First-principles data

GGA-PBEsol predicts that Cu2Ca6N4SO (space group I4/mmm) has a ΔEf of -1.12 eV/atom.
HSE gives Au5Hf (space group Cmmm) (remark: doubtful: it includes the strain energy of another functional's geometry) a ΔEf of -0.25 eV/atom.
HSE predicts that YSbS3 (space group P21/m) has a closest atom–atom distance of 2.487 Å.
HSE gives the PdTeI(001) surface (space group P42/mmc) (film 8.4 angstroms in thickness) (remark: doubtful: it includes the strain energy of another functional's geometry) an E_surf of 0.16 J m-2.
r²SCAN predicts that a tungsten substitutional on tantalum in GaNi6Ta (space group P4/mmm) (on 1 of 4 sublattice sites) has an a-axis length of 3.591 Å, a c-axis lattice parameter of 7.113 Å, an average distance from the dopant site to its 12 nearest neighbors of 2.516 Å and a ΔV/V (per-atom volumes) of -0.385 %.
MS1 gives a neutral vacant chromium site in CrI3 (space group P-31m) (24-atom host supercell, Cr-rich regime) (remark: doubtful: it includes the strain energy of another functional's geometry) a formation energy of 4.33 eV.
r2SCAN+SOC predicts that LaU3As4 (space group Pm-3m) has a D(E) averaged from about 0.4 eV below to about 0.4 eV above EF of 1.050 states/eV per atom.
DFT-LDA predicts that the Ta2ZrC3(001) surface (space group I4/mmm) (film 20.3 angstroms in thickness) has a D(E) averaged from about 0.2 eV below to about 0.2 eV above EF of 0.355 states/eV per atom.
r2SCAN+D3(BJ) gives H4Al2Si2O9 (space group P1) a calculated lowest direct band-gap energy E_dir of 5.901 eV.
r²SCAN predicts that the CaSr2P4(010) surface (space group Fdd2) (film 8.6 angstroms in thickness) has an E_surf of 0.57 J m-2.
rVV10 gives the NiZrGe half-Heusler(110) surface (film 8.2 angstroms in thickness) (remark: doubtful: it includes the strain energy of another functional's geometry) an E_surf of 2.20 J m-2.
GGA-PBEsol predicts that neutral interstitial oxygen in VLiO2 (space group I41/amd) (periodic cell with 32 atoms) (remark: doubtful: two programs disagree under PBEsol) has a D(E) averaged from about 0.4 eV below to about 0.4 eV above EF of 0.387 states/eV per atom.